With PBE, we obtain for a B substitutional on C in TaSiC₂ (P4̄m2) (1 of 16 replaced) an a-axis lattice constant of 3.243 Å, a lattice constant c of 4.802 Å, a ⟨d⟩ from the doped site to its 4 NNs of 2.090 Å and a ΔV/V (per-atom volumes) of 0.912 %. With PBEsol, we obtain for MgZn₂O₃ (P3m1) an a-axis lattice constant of 3.255 Å and a lattice constant c of 15.52 Å. With PBEsol, we obtain for a S substitutional on Se in sphalerite-type CdSe (1 of 16 replaced) an a-axis lattice constant of 6.074 Å, a ⟨d⟩ from the doped site to its 4 NNs of 2.542 Å and a ΔV/V (per-atom volumes) of -0.806 %. With PBE, we obtain for Ni substituting for Li in LiSrSbS3 (P21/c) (1 in 4) an a-axis lattice constant of 6.017 Å, a lattice constant b of 12.38 Å, a lattice constant c of 7.914 Å, a ⟨d⟩ from the doped site to its 4 NNs of 2.327 Å and a ΔV/V (per-atom volumes) of -1.895 %. Calculations on a Zn substitutional on Co in FeCoNi (P3m1) (doped with 11.1% zinc) with PBEsol yield an a-axis lattice constant of 2.466 Å, a lattice constant c of 6.102 Å, a ⟨d⟩ from the doped site to its 12 NNs of 2.506 Å and a ΔV/V (per-atom volumes) of 1.006 %. With PBEsol, we obtain for beta-tin Si an a-axis lattice constant of 4.770 Å and a lattice constant c of 2.643 Å. With PBE, we obtain for a P substitutional on N (next to 1 Al and 3 Ga) in ordered Ga₀.₅Al₀.₅N (R3m) (1 of 14 replaced) an a-axis lattice constant of 3.212 Å, a lattice constant c of 15.77 Å, a ⟨d⟩ from the doped site to its 4 NNs of 2.223 Å and a ΔV/V (per-atom volumes) of 4.778 %. With PBEsol, we obtain for MgCd₅S₃Se₃ (Pm) an a-axis lattice constant of 7.256 Å, a lattice constant b of 4.200 Å and a lattice constant c of 10.27 Å.